First-principles data

Q: What does DFT (PBEsol) give for orthorhombic GaMn [Cmcm] (shear strain of +1.2% between the [100] and [010] directions)?
A: The density of states within about 0.2 eV of the Fermi level is 0.542 states/eV per atom, the mean Fermi velocity is 3.695 10⁵ m/s, the spin polarisation near the Fermi level is -8.32 %, the largest spin moment on one atom is 2.532 μB, the energy relative to the unstrained cell is -0.003 meV/atom and the shear stress is -0.003 GPa.

Q: What does DFT (PBEsol) give for tetragonal Sc2La2Ge2N [I4/mmm]?
A: The density of states within about 0.2 eV of the Fermi level is 0.819 states/eV per atom, the shear modulus (Hill average) is 52.33 GPa, the Young's modulus (Hill average) is 130.2 GPa, the elastic constant C11 is 178.4 GPa, the elastic constant C12 is 58.26 GPa and the elastic constant C13 is 35.38 GPa.